the chlorine-on-oxygen substitutional defect in InGaZnO4 (amorphous) (O site originally coordinated by Ga (1.82 Å), Zn (2.01 Å) and In (2.11 Å)) was studied in HISS (remark: a learned potential made the glass; not checked against measurements; one site in one model; the ion has left its site, so it's more like an interstitial near a neutral vacancy), where its transition level below conduction band (+1/-1) equals -0.28 eV.